Simulation summary

1. As2MoTe2 in P3m1, trigonal, (10-13) facet: r2SCAN+rVV10 (remark: may be polar) surface energy γ 0.77 J/m^2
2. Bi7O8(SO4)3 in P1: r2SCAN net magnetic moment μ 0.00 μB/atom
3. ReSi8W3 in Cmmm, orthorhombic, (0 2 1) facet: the study of adsorption in HSE06 (starting from r2SCAN's structures) Ead of H using HSE06 -0.68 eV, Ead of Cl using HSE06 -0.96 eV, E_ads(H) − E_ads(Cl) (HSE06) 0.28 eV
4. BNiRh2Sc in P4/mmm, tetragonal, (1 0 1) facet, spin polarization neglected: r2SCAN workfunction 4.06 eV
5. AlB2-type B2Mn, face: (0 0 1): r2SCAN+rVV10 mean surface energy of the equilibrium morphology 2.08 J/m^2, flatness of the Wulff polyhedron 1.15, elongation of the Wulff polyhedron 1, sphericity (Wulff construction) 0.90, E_form (5 nm NP) -0.218 eV atom⁻¹, proportion of the equilibrium crystal habit covered by {0001} faces 3 %
6. AuBiCa2 in P2_1/m, monoclinic: r2SCAN net magnetic moment μ 0.00 μB/atom
7. H4O4Si3 in P2_1/c, monoclinic: r2SCAN+D4 bulk elastic modulus 16 GPa
8. Y3GaS6 in Cmc21: the study of doping limits (r2SCAN, against HSE06's band edges) EF − EV at the p-type doping limit 0.41 eV, n-type dopability limit below the conduction-band minimum (CBM) 0.37 eV
9. Cu2O11Te2W4 in Cmcm, orthorhombic: r2SCAN ΔHf -1.81 eV atom⁻¹
10. CuLiO2 in C2/m, monoclinic: r2SCAN+U+rVV10 net magnetic moment μ 0.00 μB/atom
11. F6MgZn2 in P4_2/mnm, tetragonal, (1 0 0) facet: r2SCAN surface energy γ 0.72 J/m^2
12. Al2Ba6O9 in I4/m, tetragonal: G₀W₀@r2SCAN theoretical Eg^QP (G₀W₀) 4.58 eV
13. Hf3N4Sc in P-3m1, trigonal: r2SCAN bulk elastic modulus 259 GPa
14. As5Co2Mn3 in R-3m, rhombohedral: r2SCAN bulk elastic modulus 107 GPa
15. In2NTi2 in R-3m, rhombohedral: r2SCAN bulk elastic modulus 112 GPa
16. Hg10MgS8Se4Tc in P1, triclinic, (0 1 0) facet: r2SCAN+rVV10 surface energy γ 0.31 J/m^2
17. CuSe32Zn32 in R3m, rhombohedral, (11-20) facet: r2SCAN r²SCAN adsorption energy E_ads of molecularly adsorbed CH4 -0.10 eV
18. MnSi2Ti in Pbam, orthorhombic: r2SCAN shear modulus μ 122 GPa, Young modulus 290 GPa
19. monoclinic Nb6C5 in C2/m: r2SCAN bulk elastic modulus 256 GPa
20. inverse spinel CdIn2S4 in Imma, orthorhombic, neutral point defect Va_In, In-rich growth conditions: r2SCAN formation energy E_f 3.69 eV
21. Cs2GaN4Re in I-4, tetragonal, (1 0 0) facet: r2SCAN+rVV10 surface energy γ 0.74 J/m^2
22. Al2Nb6O11 in P-3m1, trigonal: r2SCAN net magnetic moment μ 0.00 μB/atom
23. C2Ta3 in R-3c, rhombohedral: r2SCAN crystal density 14.73 g/cm³, E_hull (compound itself excluded from the hull) 61 meV/atom, energy of cohesion 8.42 eV atom⁻¹, density of states at the Fermi level 0.50 per eV per atom
24. AlCu3Ni2Pt8Zn2 in P4/mmm, tetragonal, (1 0 0) facet: r2SCAN workfunction 4.73 eV